Simulation summary

With PBEsol, we obtain for Sn₃PtIr₂Ru₃Ti₃ in Imm2 a longitudinal speed of sound in a polycrystal of 5.293 km/s, a transverse speed of sound in a polycrystal of 2.733 km/s and an elastic Debye temperature of 365.8 K.
With LDA, we obtain for VTi₆Sb₂ in P6̄2m a density of states within about 0.4 eV of the Fermi level of 1.067 states/eV per atom.
Calculations on Nb₃TaAs₂P₂ in Cm with PBEsol (remark: without LO-TO splitting) yield a highest zone-center phonon of 400 cm-1.
With MACE-MPA-0 (machine-learned potential), we obtain for the (100) AlSiP₃ surface in Pnma (5.9 Å film) (remark: doubtful: the cells may differ in a second way, such as a distortion that only some of them made, so their differences needn't come from the stated change) a surface energy of 0.36 J/m2.
With r2SCAN, we obtain for a silicon atom occupying a germanium lattice site (Si_Ge) in CdCu₂GeSe₂Te₂ in C2 (1 in 4) a substitution energy of -0.21 eV.
Calculations on a neutral vacant palladium site (Va_Pd) in Al₄Ga₂PdY in P4/mmm (32-atom cell) with HSE12s yield a density of states within about 0.4 eV of the Fermi level of 0.204 states/eV per atom.
With HSE06, we obtain for a (001) slab of KICl₂ (potassium iododichloride) in C2/c (8.7 Å film) a mean distance to the nearest neighbour of 2.689 Å, a distance between the film's outermost nuclei of 6.519 Å and a shortest distance between two atoms of 2.509 Å.
Calculations on a two-dimensional crystal of SiSTe in P2₁/c (1 layer) with PET-OMAD-S+D3(BJ) (machine-learned potential) yield a cleavage energy of 0.42 J/m2.
With HSE06, we obtain for Cs2LiAgBrCl3 in Pmm2 a median energy of the optical transitions of 10.82 eV.
With HSE06, we obtain for a neutral bismuth interstitial (Biᵢ) in Bi₂Sn₂Ca in Cmcm (30-atom cell) a density of states within about 0.4 eV of the Fermi level of 0.419 states/eV per atom.
With PBEsol, we obtain for the (112̄0) TiKS₂ surface in R3m (3.5 Å film) (remark: doubtful: the cell's symmetry or starting geometry may have kept it from a lower structure) a density of states within about 0.2 eV of the Fermi level of 1.216 states/eV per atom.
With GW (G₀W₀@r2SCAN), we obtain for a neutral mercury antisite on the selenium site (Hg_Se) (next to 3 Cd and 1 Hg) in Hg₂Cd₂PbSe₅ in P1 (30-atom cell) a theoretical widest gap near the Fermi level of 1.480 eV and a theoretical gap between filled and empty levels of 1.480 eV.